First-principles data

Hg0.0625Cd0.9375S–Zn0.5625Cd0.4375Se heterointerface (substrate: InP(001)) by HSE06 + spin-orbit coupling -> electron barrier from the first layer into the second 0.343 eV, hole barrier from the first layer into the second -0.527 eV, calculated first layer's gap 1.961 eV, calculated second layer's gap 1.776 eV
monolayer WS2 on ZrSiS by r2SCAN+rVV10 -> unrelaxed work of separation 0.293 J/m², spacing 3.324 Å, work function of the contact 4.840 eV, change of vacuum level on adding the sheet 0.060 eV
Sr0.5Pb0.5Sn0.75Ti0.25O3–KTaO3 heterointerface (substrate: KTaO3(001)) by a dielectric-dependent hybrid + spin-orbit coupling -> hole barrier from the first layer into the second 0.855 eV, calculated first layer's gap 3.971 eV, calculated second layer's gap 3.775 eV
ScH2 on a GaN(10-10) substrate by r²SCAN -> interface energy -0.02 J/m²
rhombohedral Sb(0001) on cubic PbSe(111) by r2SCAN+rVV10 -> shortest distance across 3.38 Å, interface dipole 0.39 eV
β-Al0.5In0.25Ga1.25O3–β-AlGaO3 heterointerface (substrate: β-Al0.5In0.25Ga1.25O3(010)) by a dielectric-dependent hybrid + spin-orbit coupling -> electron barrier from the first layer into the second 0.832 eV, calculated first layer's gap 5.135 eV, calculated second layer's gap 6.057 eV
a-ZrO2 with a crystalline TaN overlayer, with 7 interfacial O atoms per nm² by r²SCAN (remark: a learned potential made the glass; this method failed its lab check) -> effective work function 5.022 eV
Si covered by a-Al0.8Ga0.2O1.5 by dielectric-dependent PBE0 (remark: a learned potential made the glass; this method failed its lab check) -> calculated insulator gap 6.601 eV
La in place of Ti at the interface of C49-TiSi2(010) on Si0.5Ge0.5(001), 1.62×10¹⁴ per cm² by r²SCAN (remark: a lone dopant may differ; an idealized interface; this method failed its lab check) -> segregation energy (from the interior of C49-TiSi2) -3.54 eV, shift of the electron barrier (doped less clean) -0.06 eV
β-Al0.5Ga1.5O3–β-Al0.5In0.25Ga1.25O3 heterointerface (substrate: β-Al0.5In0.25Ga1.25O3(−201)) by a dielectric-dependent hybrid + spin-orbit coupling -> electron barrier from the first layer into the second -0.030 eV, calculated first layer's gap 5.304 eV, calculated second layer's gap 5.127 eV
P4/mmm TiAlN2(001) [rock salt (100)] on P63/mmc K3As(10-11) by r2SCAN+rVV10 with HSE06 band edges (remark: this method failed a lab check: a barrier's change between two metals on one substrate) -> electron barrier -0.55 eV, hole barrier 1.28 eV
IrTe2–1L GeSe interface by r2SCAN+rVV10 -> unrelaxed work of separation 0.397 J/m², spacing 3.254 Å, work function of the contact 5.069 eV, change of vacuum level on adding the sheet -0.203 eV